* film of cubic HoMg(110) on orthorhombic CaZrO₃(010): r²SCAN+rVV10 smallest cross-interface atomic separation 2.10 angstrom, interface dipole 1.39 eV